Calculated properties

compound; case; functional; Wiberg bond order from Ru to the ligand's carboxyl O; lowest Wiberg bond order from Ru to oxo; highest Wiberg bond order from Ru to oxo; Wiberg bond order from Ru to hydroxide; Wiberg bond order from Ru to water
aqueous [RuO2(C3H3O4)(OH)(H2O)]; "trigonal bipyramidal, triplet, ligand bound by 1 carboxyl O, protonated at carboxyl O; ligand, in any protonation state: malonate"; ωB97M-V/SMD//B3LYP-D4 with no outer waters; 0.44; 1.49; 1.50; 0.70; 0.27